{"formula": "Mg3IrGa3Ge2", "sg": "P-62m", "xc": "GGA-PBEsol", "remark": "without LO-TO splitting", "maximum zone-center phonon frequency (no LO-TO splitting) [cm^-1]": 238}
{"formula": "PtAg3", "sg": "Pm-3m", "case": "(311) surface, d_slab = 7.3 Å", "xc": "PET-MAD-S 1.6 (machine-learned potential)", "E_surf [J/m²]": 1.33}
{"formula": "Sc3Zn4Si2", "sg": "P31m", "case": "Ga atom occupying a Si lattice site (GaSi), 1 of 6 replaced", "xc": "r²SCAN", "ΔE_sub [eV]": 0.03}
{"formula": "TiNb2Mo", "sg": "F-43m", "xc": "GGA-PBEsol", "mean atomic volume [Å³ per atom]": 16.4}
{"formula": "MgCdZnS3", "sg": "P63mc", "xc": "r2SCAN+SOC", "calculated E_g [eV]": 2.22}
{"formula": "GaAl3As3Sb", "sg": "Amm2", "case": "Be substituting for Al (next to 2 As and 2 Sb), 1 in 12", "xc": "GGA-PBEsol", "ΔE_sub [eV]": 0.68}
{"formula": "Co3PtCu4", "sg": "P2/m", "xc": "r²SCAN", "density of electronic states g(E) within roughly 0.4 eV on either side of the Fermi level [states/eV per atom]": 0.655, "spin polarisation in the vicinity of the Fermi level [%]": -56.52, "maximum atom-resolved spin moment [μB]": 2.011}
{"formula": "Ag2Cu3Al8", "sg": "Cmmm", "case": "neutral Al-site vacancy (VAl) (11-fold site), 26 atoms per supercell, pure elements as reference", "xc": "r2SCAN+rVV10", "formation energy [eV]": 0.53}
{"formula": "VNbO4", "sg": "C2/m", "case": "(110) surface, 3.7 Å film", "xc": "PBEsol+SOC", "remark": "doubtful: it includes the strain energy of another functional's geometry", "E_surf [J/m²]": 0.71}
{"formula": "HgGaTeI", "case": "Cd atom occupying a Ga lattice site (CdGa) in a sheet, 1 of 9 replaced", "xc": "GGA-PBEsol", "remark": "doubtful", "total magnetization of the cell [μB]": 0.500, "maximum atom-resolved spin moment [μB]": 0.065}
{"formula": "ordered Mg0.2Cd0.4Zn0.4O", "sg": "I-4m2", "case": "neutral O-site vacancy (VO) (next to 4 Zn), 50-atom host supercell", "xc": "r2SCAN0", "calculated maximum bandgap in the neighbourhood of the Fermi energy [eV]": 2.476, "calculated energy of the lowest unoccupied state relative to the highest occupied state [eV]": 2.476}
{"formula": "CsLiCd3O4", "sg": "Cm", "xc": "r²SCAN", "minimum optical phonon frequency ω_min at the Γ point (imaginary modes negative) [cm^-1]": 57.09}
{"formula": "GaAl2As2Sb", "sg": "Imm2", "case": "(010) surface, d_slab = 18.5 Å", "xc": "r2SCAN+D3(BJ)-ATM", "E_surf [J/m²]": 0.98}
{"formula": "Ca8As5Se", "sg": "I-4", "case": "Bi atom occupying an As lattice site (BiAs) (site 1 of 2), 1 of 10 replaced", "xc": "r²SCAN", "ΔE_sub [eV]": 1.00}
{"formula": "PtSTe", "sg": "Pm", "case": "Cl atom occupying a S lattice site (ClS) (site 3 of 4), 1 of 16 replaced", "xc": "rMS-RPBEl", "density of electronic states g(E) within roughly 0.4 eV on either side of the Fermi level [states/eV per atom]": 0.321}
{"formula": "layered perovskite distrontium ruthenate", "case": "(100) surface, d_slab = 9.6 Å", "xc": "HISS+SOC", "remark": "doubtful", "calculated direct band gap [eV]": 1.134}